We ran BSE on r2SCAN on Sr2Zn(OH)6 in #14 and found that its linear dichroism of the O K edge is 2.57 Mb and its depth of the O K edge's first peak under the conduction band by the Bethe-Salpeter equation is -0.3 eV.
When Cd3(AsO4)2 in P21/c is calculated with BSE on r2SCAN, the linear dichroism of the O K edge is 2.04 Mb and the depth of the O K edge's first peak under the conduction band by the Bethe-Salpeter equation is -1.6 eV.
When HfSnO4 in #65 is calculated with BSE on r2SCAN, the linear dichroism of the O K edge is 2.62 Mb and the depth of the O K edge's first peak under the conduction band by the Bethe-Salpeter equation is -0.5 eV.
When Ba3SrCa2W2O12 in P1 is calculated with BSE on r2SCAN, the linear dichroism of the O K edge is 2.85 Mb and the depth of the O K edge's first peak under the conduction band by the Bethe-Salpeter equation is 1.8 eV.
We ran BSE on r2SCAN on Tl2BaO2 in #166 and found that its linear dichroism of the O K edge is 1.29 Mb and its depth of the O K edge's first peak under the conduction band by the Bethe-Salpeter equation is 0.0 eV.
When CaCrO4 in #141 is calculated with BSE on r2SCAN, the linear dichroism of the O K edge is 1.32 Mb and the depth of the O K edge's first peak under the conduction band by the Bethe-Salpeter equation is 3.0 eV.
We ran BSE on r2SCAN on LuYO2(O2) in #8 and found that its linear dichroism of the O K edge is 1.44 Mb and its depth of the O K edge's first peak under the conduction band by the Bethe-Salpeter equation is 1.2 eV.
We ran BSE on r2SCAN on CsCrO3F in #9 and found that its linear dichroism of the O K edge is 5.31 Mb and its depth of the O K edge's first peak under the conduction band by the Bethe-Salpeter equation is 4.9 eV.